First-principles data

[r2SCAN+rVV10] Rb2Se3Th (space group No. 12): volume = 34.3 Å³ per atom
[r2SCAN+U] NiO3Ra (space group No. 62): volume = 17.7 Å³ per atom
[r2SCAN] TiNbN2 (space group P4/mmm): volume = 10.2 Å³ per atom
[r2SCANh] LaBiTc2O10 (space group Pc): volume = 16.1 Å³ per atom
[r2SCAN+rVV10] CsSbSe3Te (space group No. 2): volume = 35.0 Å³ per atom
[r2SCAN+rVV10] In3KS5 (space group No. 155): volume = 27.4 Å³ per atom
[r2SCAN+U] Cu2NiGeO4 (space group P2/m): volume = 10.8 Å³ per atom
[r2SCAN+rVV10] As2BaSn (space group No. 122): volume = 31.1 Å³ per atom
[r2SCAN+rVV10] BiLa3Te2 (space group No. 164): volume = 34.7 Å³ per atom
[rev-vdW-DF2] hexagonal GeSb2Te4 (space group R-3m): volume = 31.1 Å³ per atom
[r2SCAN] Cs2SSe2 (space group No. 31): volume = 37.4 Å³ per atom
[r2SCAN] NaLiB2C2 (space group Pbam): volume = 8.8 Å³ per atom
[PBEsol] HfOsPdSb2Zr (space group No. 160): volume = 20.8 Å³ per atom
[r2SCAN] Ga3La3O12Sc2 garnet: volume = 13.3 Å³ per atom
[r2SCAN] Al3Cu2La (space group No. 191): volume = 17.6 Å³ per atom
[HSEsol] Br3Cl16LiRb4Sn8Te (space group No. 1): volume = 29.9 Å³ per atom